Calculated properties

An In atom (with a share of the trapped electrons; neighbours O at 2.08, 2.08 and 2.15 Å; nearest metal In at 2.97 Å; 2.36 Å from the defect) at an O vacancy holding one H (charge -1; as H on metal; the missing O was bonded to 4 In; nearest metals In at 1.7 Å, In at 2.4 Å, In at 2.4 Å, In at 2.8 Å and Zn at 3.4 Å) in amorphous In-Zn oxide (In:Zn = 5:1) was studied in LAK on r2SCAN geometries (remark: such values missed their lab check, which had only other elements; a learned potential made the glass; metals trap two of the electrons, and in HSE06 such forms are almost never as stable as charge +1), where its C_Q (e²qQ/h) of ¹¹⁵In equals 176 MHz and its EFG asymmetry parameter η equals 0.65. Within r2SCAN with semicore states, an In atom (bonded to 6 O at 2.12 to 2.43 Å) in non-crystalline In-Zn oxide of metal composition In:Zn = 1:3 (defect-free, melt-quenched sample 5) (remark: such values missed their lab check, which had only other elements; a learned potential made the glass) is found to have a C_Q (e²qQ/h) of ¹¹⁵In of 265 MHz. Within HSE06 on r2SCAN geometries, an In atom (bonded to 6 O; 2.56 Å from the defect) at interstitial H (charge +1; as a hydroxyl; nearest metals Zn at 2.2 Å, In at 2.4 Å, In at 2.6 Å, Ga at 2.6 Å and In at 2.9 Å) in amorphous 3:1:1 indium-gallium-zinc oxide (remark: such values missed their lab check, which had only other elements; a learned potential made the glass; the sign means little, as η is near 1) is found to have a C_Q (e²qQ/h) of ¹¹⁵In of -209 MHz. An In atom (bonded to 5 O; to 6 O without the defect; 2.13 Å from the defect) at an O vacancy (charge +2; the missing O was bonded to 3 In; nearest metals In at 2.1 Å, In at 2.2 Å, In at 2.5 Å, In at 3.4 Å and In at 3.8 Å) in amorphous In2O3 was studied in LAK on r2SCAN geometries (remark: such values missed their lab check, which had only other elements; a learned potential made the glass), where its C_Q (e²qQ/h) of ¹¹⁵In equals 188 MHz. An In atom (bonded to 5 O at 2.05 to 2.37 Å) (the lower in coupling of 2 such) in non-crystalline In-Ga oxide of metal composition In:Ga = 1:1 (defect-free, melt-quenched sample 8) was studied in LAK on r2SCAN geometries (remark: such values missed their lab check, which had only other elements; a learned potential made the glass), where its C_Q (e²qQ/h) of ¹¹⁵In equals -257 MHz. An In atom (bonded to 5 O; 2.96 Å from the defect) at an O vacancy (charge 0; the missing O was bonded to 1 In, 1 Ga and 1 Zn; nearest metals Ga at 1.7 Å, Zn at 1.7 Å, In at 2.2 Å, In at 3.0 Å and Zn at 3.3 Å) in amorphous 2:1:3 indium-gallium-zinc oxide was studied in r2SCAN meta-GGA (remark: such values missed their lab check, which had only other elements; a learned potential made the glass), where its C_Q (e²qQ/h) of ¹¹⁵In equals 212 MHz and its EFG asymmetry parameter η equals 0.61. Within LAK on r2SCAN geometries, an In atom (bonded to 5 O; 3.13 Å from the defect) at an O vacancy with two H 4.3 Å away (charge 0; as two H on metals; the missing O was bonded to 4 In; the metals nearest to the vacant site are In at 2.2 Å, In at 2.7 Å, In at 2.7 Å, In at 2.9 Å and Zn at 3.0 Å) in non-crystalline In-Zn oxide of metal composition In:Zn = 1:2 (remark: such values missed their lab check, which had only other elements; a learned potential made the glass; includes a lasting rearrangement of the glass) is found to have a C_Q (e²qQ/h) of ¹¹⁵In of -310 MHz. Within r2SCAN with semicore states, an In atom (bonded to 6 O at 2.12 to 2.22 Å) in amorphous 3:2:1 indium-gallium-zinc oxide (defect-free, melt-quenched sample 6) (remark: such values missed their lab check, which had only other elements; a learned potential made the glass) is found to have a C_Q (e²qQ/h) of ¹¹⁵In of -98 MHz. Within HSE06 on r2SCAN geometries, an In atom (bonded to 4 O; 3.79 Å from the defect) at interstitial H (charge +1; as a hydroxyl; nearest metals In at 2.4 Å, In at 2.6 Å, In at 2.7 Å, In at 2.8 Å and In at 3.1 Å) in amorphous 10:1:1 indium-gallium-zinc oxide (remark: such values missed their lab check, which had only other elements; a learned potential made the glass) is found to have a C_Q (e²qQ/h) of ¹¹⁵In of -229 MHz. Within LAK on r2SCAN geometries, an In atom (bonded to 5 O and 1 H; to 6 O without the defect; 1.96 Å from the defect) at an O vacancy holding one H (charge -1; as H on metal; the missing O was bonded to 1 In, 1 Ga and 1 Zn; nearest metals Zn at 1.5 Å, In at 2.1 Å, Ga at 2.5 Å, Zn at 3.3 Å and Zn at 3.4 Å) in amorphous 5:1:3 indium-gallium-zinc oxide (remark: such values missed their lab check, which had only other elements; a learned potential made the glass; it may ionize in a larger cell; metals trap two of the electrons, and in HSE06 such forms are almost never as stable as charge +1) is found to have a C_Q (e²qQ/h) of ¹¹⁵In of -114 MHz. Within r2SCAN meta-GGA, an In atom (bonded to 4 O and 2 H; to 5 O without the defect; 1.85 Å from the defect) at an O vacancy holding two H (charge 0; as two H on metals; the missing O was bonded to 3 In and 1 Zn; nearest metals In at 2.0 Å, In at 2.1 Å, In at 2.4 Å, Zn at 2.7 Å and In at 3.3 Å) in non-crystalline In-Zn oxide of metal composition In:Zn = 2:1 (remark: such values missed their lab check, which had only other elements; a learned potential made the glass) is found to have a C_Q (e²qQ/h) of ¹¹⁵In of 108 MHz and an EFG asymmetry parameter η of 0.18. Within r2SCAN meta-GGA, an In atom (bonded to 5 O; to 4 O without the defect; 2.92 Å from the defect) at interstitial H (charge -1; as a hydroxyl; nearest metals Ga at 2.3 Å, Zn at 2.4 Å, In at 2.9 Å, Zn at 3.1 Å and In at 3.3 Å) in amorphous 2:1:2 indium-gallium-zinc oxide (remark: such values missed their lab check, which had only other elements; a learned potential made the glass; the structure isn't a minimum in HSE06; metals trap two of the electrons, and in HSE06 such forms are almost never as stable as charge +1; includes a lasting rearrangement of the glass; the sign means little, as η is near 1) is found to have a C_Q (e²qQ/h) of ¹¹⁵In of -293 MHz and an EFG asymmetry parameter η of 0.92. Within LAK on r2SCAN geometries, an In atom (with a share of the trapped electrons; neighbours O at 2.14, 2.20 and 2.21 Å; nearest metal Zn at 2.57 Å; 1.72 Å from the defect) at an O vacancy holding one H (charge -1; as H on metal; the missing O was bonded to 1 In, 1 Ga and 2 Zn; nearest metals In at 1.7 Å, Zn at 2.1 Å, Zn at 2.2 Å, Ga at 2.6 Å and Ga at 3.5 Å) in amorphous 1:1:2 indium-gallium-zinc oxide (remark: such values missed their lab check, which had only other elements; a learned potential made the glass; metals trap two of the electrons, and in HSE06 such forms are almost never as stable as charge +1) is found to have a C_Q (e²qQ/h) of ¹¹⁵In of -402 MHz and an EFG asymmetry parameter η of 0.56. Within LAK on r2SCAN geometries, an In atom (bonded to 5 O; 3.78 Å from the defect) at interstitial H (charge +1; as a hydroxyl; nearest metals In at 2.5 Å, In at 2.7 Å, In at 2.9 Å, In at 3.2 Å and In at 3.3 Å) in non-crystalline In-Ga oxide of metal composition In:Ga = 3:1 (remark: such values missed their lab check, which had only other elements; a learned potential made the glass) is found to have a C_Q (e²qQ/h) of ¹¹⁵In of 311 MHz. Within r2SCAN meta-GGA, an In atom (bonded to 5 O; 2.77 Å from the defect) at interstitial H (charge -1; as a hydroxyl; nearest metals Ga at 2.3 Å, In at 2.6 Å, In at 2.8 Å, In at 2.8 Å and Ga at 3.0 Å) in amorphous 3:1:2 indium-gallium-zinc oxide (remark: such values missed their lab check, which had only other elements; a learned potential made the glass; it may ionize in a larger cell; metals trap two of the electrons, and in HSE06 such forms are almost never as stable as charge +1) is found to have a C_Q (e²qQ/h) of ¹¹⁵In of 106 MHz and an EFG asymmetry parameter η of 0.80. An In atom (bonded to 6 O at 2.05 to 2.40 Å) in amorphous In-Ga oxide (In:Ga = 1:2) (defect-free, quenched sample 8) was studied in LAK on r2SCAN geometries (remark: such values missed their lab check, which had only other elements; a learned potential made the glass), where its C_Q (e²qQ/h) of ¹¹⁵In equals -294 MHz. Within r2SCAN meta-GGA, an In atom (bonded to 6 O; 2.54 Å from the defect) at interstitial H (charge +1; as a hydroxyl; nearest metals In at 2.5 Å, In at 2.6 Å, In at 2.8 Å, Ga at 2.9 Å and In at 3.0 Å) in non-crystalline In-Ga oxide of metal composition In:Ga = 2:1 (remark: such values missed their lab check, which had only other elements; a learned potential made the glass; includes a lasting rearrangement of the glass; the sign means little, as η is near 1) is found to have a C_Q (e²qQ/h) of ¹¹⁵In of -112 MHz and an EFG asymmetry parameter η of 0.93. Within r2SCAN with semicore states, an In atom (bonded to 5 O at 2.06 to 2.23 Å) in amorphous 1:3:6 indium-gallium-zinc oxide (defect-free, melt-quenched sample 5) (remark: such values missed their lab check, which had only other elements; a learned potential made the glass) is found to have a C_Q (e²qQ/h) of ¹¹⁵In of -166 MHz. Within r2SCAN meta-GGA, an In atom (bonded to 5 O; 2.63 Å from the defect) at an O vacancy with one H 2.1 Å away (charge -1; as H on metal; the missing O was bonded to 2 In and 2 Zn; the metals nearest to the vacant site are In at 1.4 Å, Zn at 2.2 Å, Zn at 2.6 Å, Zn at 2.7 Å and In at 2.7 Å) in amorphous 5:1:6 indium-gallium-zinc oxide (remark: such values missed their lab check, which had only other elements; a learned potential made the glass; the structure isn't a minimum in HSE06; it may ionize in a larger cell; metals trap two of the electrons, and in HSE06 such forms are almost never as stable as charge +1) is found to have a C_Q (e²qQ/h) of ¹¹⁵In of -224 MHz and an EFG asymmetry parameter η of 0.78. An In atom (bonded to 4 O and 1 H; to 5 O without the defect; 2.26 Å from the defect) at an O vacancy holding one H (charge +1; as H on metal; the missing O was bonded to 2 In and 1 Ga; nearest metals Ga at 1.7 Å, In at 2.2 Å, In at 2.3 Å, Ga at 3.0 Å and Zn at 3.1 Å) in low-density amorphous InGaZnO₄ (4.75 g/cm³) was studied in r2SCAN meta-GGA (remark: such values missed their lab check, which had only other elements; a learned potential made the glass), where its C_Q (e²qQ/h) of ¹¹⁵In equals 298 MHz and its EFG asymmetry parameter η equals 0.53. An In atom (with a share of the trapped electrons; neighbours O at 2.15, 2.20, 2.31 and 2.61 Å; nearest metal In at 2.87 Å; 5.34 Å from the defect) at interstitial H (charge -1; as a hydroxyl; nearest metals Ga at 2.4 Å, Zn at 2.5 Å, In at 2.6 Å, Zn at 2.8 Å and Zn at 2.8 Å) in amorphous 1:3:2 indium-gallium-zinc oxide was studied in LAK on r2SCAN geometries (remark: such values missed their lab check, which had only other elements; a learned potential made the glass; metals trap two of the electrons, and in HSE06 such forms are almost never as stable as charge +1), where its C_Q (e²qQ/h) of ¹¹⁵In equals -417 MHz and its EFG asymmetry parameter η equals 0.43. An In atom (with a share of the trapped electrons; neighbours O at 2.15, 2.16, 2.19, 2.39 and 2.43 Å; nearest metal In at 2.84 Å; 3.07 Å from the defect) at interstitial H (charge -1; as a hydroxyl; nearest metals Zn at 2.7 Å, In at 2.7 Å, In at 3.1 Å, Zn at 3.2 Å and Ga at 3.3 Å) in amorphous 1:4:1 indium-gallium-zinc oxide was studied in HSE06 on r2SCAN geometries (remark: such values missed their lab check, which had only other elements; a learned potential made the glass; metals trap two of the electrons, and in HSE06 such forms are almost never as stable as charge +1), where its C_Q (e²qQ/h) of ¹¹⁵In equals 212 MHz and its EFG asymmetry parameter η equals 0.78.